Calculations on Te3Se (space group C2/m) with r2SCAN+rVV10 yield an elastic stiffness C46 of 15.5 GPa.
Calculations on CaZn8 (space group I4/mmm) with DFT (r2SCAN) yield a formation energy of -0.03 eV atom⁻¹.
With r2SCAN+rVV10, we obtain for Ba2NiRhSi2 (space group P-4m2) a mean Ba Bader volume of 39.4 Å^3, a mean Ni Bader volume of 14.4 Å^3, a mean Rh Bader volume of 20.9 Å^3 and a mean Si Bader volume of 23.6 Å^3.
With DFT (r2SCAN), we obtain for Ca2RhB10 (space group Pbam) a perceptual lightness L* of 69, a CIELAB a* (+ red, − green) of -4, a yellowness (b*) of 6 and a chroma (C*ab) of 7.